We ran DFT (r2SCAN) on BaPt2In (R-3m) and found that its absorption of a small sphere in water (400 to 700 nm) is 23 μm²/μm³ and its absorption of a small sphere in water (700 to 1350 nm) is 5.9 μm²/μm³. We ran DFT (r2SCAN) on CaLaPt2As2 (#164) and found that its absorption of a small sphere in water (400 to 700 nm) is 18 μm²/μm³ and its absorption of a small sphere in water (700 to 1350 nm) is 6.8 μm²/μm³. When La4N2BrCl (P-6m2) is calculated with DFT (r2SCAN), the absorption of a small sphere in water (400 to 700 nm) is 33 μm²/μm³ and the absorption of a small sphere in water (700 to 1350 nm) is 6.9 μm²/μm³. We ran DFT (r2SCAN) on Sc2NbRu5B2 (#127) and found that its absorption of a small sphere in water (400 to 700 nm) is 7.9 μm²/μm³ and its absorption of a small sphere in water (700 to 1350 nm) is 6.2 μm²/μm³.